Formula	Symmetry	System	Functional	Remark	Conduction-band effective mass [mₑ]
monoclinic S1 Te1 W1	Pm	two-dimensional crystal, layer number N = 1	HSE06+D3	-	0.38
monoclinic As1 Li3 S1 Se3	Cm	-	vdW-DF-cx	doubtful	0.93
triclinic Br4 Mo1 O1	P1	-	rev-vdW-DF2	-	0.65
KScTi2O6	C2/c	-	WC	-	1.71
Hf4S7Se	Cm	sheet, 2 layers	HSE06+D3(BJ)	doubtful	0.43
Zn4SSePo2	I-42m	-	DFT (r2SCAN)	-	0.06
orthorhombic Cd2 Mg1 S5 Zn2	Imm2	-	HISS+SOC	-	0.23
Ga2TeSe	C2/m	-	PBEsol+D3(BJ)	-	0.13